According to RPBE, the In_Ti defect in TiSi2 [Fddd, #70] (a < b < c) (remark: not checked against measurements) has a relative formation energy of In (most stable site = 0) under extreme Ti-rich conditions, at which a native defect forms at no energy cost of 3.10 eV, a relative formation energy of In (most stable site = 0) under extreme Si-rich conditions, at which a native defect forms at no energy cost of 0.00 eV and a relative formation energy of In (most stable site = 0) at chemical potentials midway between the two limits of 0.58 eV.